DFT results

When La3Ni2N3SbP (Cmcm) is calculated with vdW-DF2 (remark: doubtful: it includes the strain energy of another functional's geometry), the mixing energy relative to La3Ni2N3P2 and La3Ni2N3Sb2 in the I4/mmm structure is 12.91 meV per atom.